First-principles data

r²SCAN with HSE06 band edges gives the point defect Al_Be in Ag2BeGeS4 (I-4) (optimal growth conditions for forming the defect) a formation energy with Fermi level at valence band top (charge +1) of -0.92 eV, a formation energy with Fermi level at valence band top (charge -1) of 3.69 eV, a formation energy with Fermi level at valence band top (charge -2) of 6.43 eV and a formation energy with Fermi level at valence band top (charge -3) of 9.12 eV.

r²SCAN with HSE06 band edges predicts that the point defect Li_i in Bi14O16(SeO4)5 (C2) (μ_i fixed by the host's decomposition phases) (remark: further charges may be stable) has a formation energy with Fermi level at valence band top (charge +1) of -0.39 eV.

r²SCAN with HSE06 band edges gives the point defect V_Ba in barium strontium uranium oxide Ba2SrUO6 (R-3) (optimal growth conditions for forming the defect) (remark: The perfect crystal gains by a distortion that a defect or a carrier set off in another calculation, so it is probably unstable at 0 K, and these numbers are for the undistorted form) a formation energy with Fermi level at valence band top (charge 0) of 3.69 eV, a formation energy with Fermi level at valence band top (charge -1) of 4.52 eV and a formation energy with Fermi level at valence band top (charge -2) of 5.43 eV.

r²SCAN+rVV10 with HSE06 band edges gives Mg vacancy in Cu2MgSiTe4 (I-42m) (in the growth that favours it most) (remark: further charges may be stable) a formation energy with Fermi level at valence band top (charge -1) of 1.46 eV and a formation energy with Fermi level at valence band top (charge -2) of 1.84 eV.